Compound; Case; Method; Remark; Initial-state In 1s binding-energy shift (relative to its element's mean in the defect-free film) [eV]; Initial-state In 1s binding-energy shift (relative to the same atom without the defect) [eV]
a-InGaZnO (In:Ga:Zn = 4:1:1); "In atom (bonded to 5 O; to 6 O without the defect; 2.33 Å from the defect) at an O vacancy (charge +2; the missing O was bonded to 3 In and 1 Ga; nearest metals In at 2.2 Å, In at 2.3 Å, In at 2.4 Å, Ga at 2.4 Å and In at 3.1 Å)"; r2SCAN; "not checked against measurements; a learned potential made the glass; without the cell's charged background, about 0.2 eV higher per unit of positive charge; with the core hole its sign may differ"; 0.30; 0.42
low-density amorphous InGaZnO₄ (4.75 g/cm³); "In atom (bonded to 5 O; 3.79 Å from the defect) at an O vacancy holding two H (charge 0; as two H on metals; the missing O was bonded to 2 In, 1 Ga and 1 Zn; nearest metals Zn at 2.0 Å, Ga at 2.4 Å, In at 2.5 Å, In at 2.5 Å and Ga at 3.3 Å)"; r2SCAN; "not checked against measurements; a learned potential made the glass; with the core hole its sign may differ"; -0.01; 0.08
a-InGaZnO (In:Ga:Zn = 2:3:1); "In atom (bonded to 5 O; 3.67 Å from the defect) at an O vacancy (charge +2; the missing O was bonded to 1 In and 2 Ga; nearest metals In at 2.2 Å, Ga at 2.2 Å, Ga at 2.3 Å, In at 3.4 Å and Zn at 3.4 Å)"; r2SCAN; "not checked against measurements; a learned potential made the glass; without the cell's charged background, about 0.2 eV higher per unit of positive charge; with the core hole its sign may differ"; 0.63; 0.18
a-InGaZnO (In:Ga:Zn = 2:1:1); "In atom (neighbours O at 2.09, 2.10, 2.16, 2.18 and 2.25 Å; nearest metal In at 3.09 Å; 2.19 Å from the defect) at an O vacancy (charge +2; the missing O was bonded to 2 In and 1 Ga; nearest metals In at 2.2 Å, Ga at 2.9 Å, Zn at 3.2 Å, In at 3.4 Å and Ga at 3.8 Å)"; r2SCAN; "not checked against measurements; a learned potential made the glass; without the cell's charged background, about 0.2 eV higher per unit of positive charge; with the core hole its sign may differ"; 0.55; 0.45
indium zinc oxide (amorphous, 2 In per 1 Zn); "In atom (bonded to 5 O; to 6 O without the defect; 3.90 Å from the defect) at interstitial H (charge -1; as a hydroxyl; nearest metals In at 2.6 Å, Zn at 2.7 Å, In at 2.7 Å, In at 2.7 Å and Zn at 2.8 Å)"; r2SCAN; "not checked against measurements; a learned potential made the glass; it may ionize in a larger cell; metals trap two of the electrons, and in HSE06 such forms are almost never as stable as charge +1; without the cell's charged background, about 0.2 eV higher per unit of positive charge; with the core hole its sign may differ"; -0.02; 0.14
indium gallium oxide (amorphous, 3 In per 1 Ga); "In atom (bonded to 6 O; 3.98 Å from the defect) at an O vacancy (charge 0; the missing O was bonded to 3 In and 1 Ga; nearest metals Ga at 1.5 Å, In at 1.8 Å, In at 2.4 Å, In at 3.3 Å and Ga at 3.3 Å)"; r2SCAN; "not checked against measurements; a learned potential made the glass; with the core hole its sign may differ"; -0.29; -0.11
a-InGaZnO (In:Ga:Zn = 3:1:1); "In atom (bonded to 7 O; 3.68 Å from the defect) at an O vacancy holding one H (charge -1; as H on metal; the missing O was bonded to 2 In and 2 Zn; nearest metals Ga at 1.6 Å, In at 1.6 Å, Zn at 2.1 Å, Ga at 3.2 Å and Zn at 3.4 Å)"; r2SCAN; "not checked against measurements; a learned potential made the glass; it may ionize in a larger cell; metals trap two of the electrons, and in HSE06 such forms are almost never as stable as charge +1; without the cell's charged background, about 0.2 eV higher per unit of positive charge; with the core hole its sign may differ"; 0.20; -0.04
a-InGaZnO (In:Ga:Zn = 2:1:2); "In atom (bonded to 5 O; 3.92 Å from the defect) at an O vacancy holding one H (charge +1; as H on metal; the missing O was bonded to 3 In; nearest metals In at 2.1 Å, In at 2.1 Å, In at 2.6 Å, In at 3.3 Å and Zn at 3.5 Å)"; r2SCAN; "not checked against measurements; a learned potential made the glass; without the cell's charged background, about 0.2 eV higher per unit of positive charge; with the core hole its sign may differ"; 0.32; 0.03